We ran HSE06 ΔSCF on r²SCAN geometries on an In atom (neighbours O at 2.07, 2.12, 2.13, 2.14 and 2.36 Å; nearest metal Zn at 3.20 Å; 2.57 Å from the defect) at an O vacancy (charge +2; the missing O was bonded to 1 In, 1 Ga and 1 Zn; nearest metals Zn at 2.3 Å, In at 2.6 Å, Ga at 2.7 Å, Zn at 3.2 Å and In at 3.4 Å) in amorphous InGaZnO4 (remark: not checked against measurements; a learned potential made the glass; without the cell's charged background, about 0.2 eV higher per unit of positive charge) and found that its core-level In 3d binding-energy shift (relative to its element's mean in the defect-free film) is 0.23 eV.